DFT results

When the initial uptake of triisobutylaluminium with no inhibitor on pristine Cu(111) against a methylated amorphous SiO2 model of SiOCH bearing 2.8 Si-CH3 and 1.4 OH groups per nm² (precursor at 10 Pa) is calculated with transition-state theory on r2SCAN+rVV10 (no better than guessing on published processes) (remark: this method missed its lab check on sticking probabilities; first steps on ideal surfaces, not a film's selectivity; one patch of a glass that a learned potential made; the slab may have a lower form; this approach missed its lab check on selectivity; uptake on Cu(111) may be too high), the log10 of the uptake rate ratio of Cu(111) to SiOCH at 150 °C is 0.0, the log10 of the uptake rate ratio of Cu(111) to SiOCH at 250 °C is 0.0 and the log10 of the uptake rate ratio of Cu(111) to SiOCH at 350 °C is 0.0.